{"compound": "LiInSn2", "space_group": "P43212", "method": "r2SCAN meta-GGA", "magnetization M [μB/atom]": 0.00}
{"compound": "EuYbPCl", "space_group": "P-3m1", "method": "r2SCAN meta-GGA", "remark": "the magnetic order is undecided", "magnetization M [μB/atom]": 1.75}
{"compound": "lanthanum nickel scandium oxide La2NiScO6", "space_group": "#14", "method": "r2SCAN+U", "magnetization M [μB/atom]": 0.00}
{"compound": "Hg3S2Cl2", "space_group": "#63", "method": "r2SCAN meta-GGA", "magnetization M [μB/atom]": 0.00}
{"compound": "rubidium ferrite (RbFeO2)", "space_group": "#227", "method": "r2SCAN meta-GGA", "magnetization M [μB/atom]": 0.00}
{"compound": "magnesium selenide Mg4Se3", "space_group": "#215", "method": "r2SCANh", "magnetization M [μB/atom]": 0.00}
{"compound": "rubidium nickel iron fluoride RbNiFeF6", "space_group": "#216", "method": "r2SCAN meta-GGA", "magnetization M [μB/atom]": 0.33}
{"compound": "Ca2CrNbO6", "space_group": "P21/c", "method": "r2SCAN meta-GGA", "magnetization M [μB/atom]": 0.00}
{"compound": "Hf-Mn-Ir compound Hf5Mn3Ir2", "space_group": "#166", "method": "r2SCAN meta-GGA", "magnetization M [μB/atom]": 0.00}
{"compound": "thallium copper oxide TlCuO3", "space_group": "#161", "method": "r2SCAN meta-GGA", "magnetization M [μB/atom]": 0.00}
{"compound": "strontium tin selenide SrSnSe2", "space_group": "#14", "method": "r2SCAN+rVV10", "magnetization M [μB/atom]": 0.00}
{"compound": "strontium manganese oxide SrMnO2", "space_group": "#166", "method": "r2SCAN+U", "magnetization M [μB/atom]": 0.00}
{"compound": "1144-type Fe4SrCsAs4", "method": "r2SCAN meta-GGA", "magnetization M [μB/atom]": 0.00}
{"compound": "magnesium cobalt germanide MgCoGe", "space_group": "#129", "method": "DFT (PBE)", "magnetization M [μB/atom]": 0.00}
{"compound": "calcium tantalum oxynitride (CaTaO2N)", "space_group": "#26", "method": "DFT (PBE)", "magnetization M [μB/atom]": 0.00}
{"compound": "iron nickel silicide FeNi2Si2", "space_group": "#164", "method": "r2SCAN meta-GGA", "magnetization M [μB/atom]": 0.00}